hydroxylated monoclinic ZrO₂(001), 7.5 bridging OH groups per square nanometre, recoil ejection of OH from the surface, single trajectory, recoil energy 7.275 eV, whole OH group kicked along the outward surface normal, 2 O–Zr bonds to the surface, group's O atom 0.48 Å below the topmost atom, 1.07 nm² cell, 0 K / r2SCAN molecular dynamics / normal kinetic energy of OH at 6.06 fs: 6.31 eV / normal kinetic energy of OH at 12.74 fs: 4.73 eV / normal kinetic energy of OH at 20.37 fs: 3.45 eV / normal kinetic energy of OH at 27.59 fs: 2.66 eV / normal kinetic energy of OH at 38.09 fs: 1.93 eV / normal kinetic energy of OH at 49.99 fs: 1.46 eV
(1̄11) facet of monoclinic HfO₂ with an added HBr loading of 0.8 per nm² on the formerly bare surface, recoil ejection of OH from the surface, single trajectory, recoil energy 7.527 eV, whole OH group kicked along the outward surface normal, 2 O–Hf bonds to the surface, group's O atom 1.11 Å below the topmost atom, 1.31 nm² cell, 0 K / r2SCAN molecular dynamics / normal kinetic energy of OH at 5.97 fs: 6.38 eV / normal kinetic energy of OH at 12.69 fs: 4.51 eV / normal kinetic energy of OH at 20.54 fs: 3.00 eV / normal kinetic energy of OH at 29.46 fs: 2.00 eV / normal kinetic energy of OH at 41.46 fs: 1.38 eV / normal kinetic energy of OH at 54.62 fs: 1.03 eV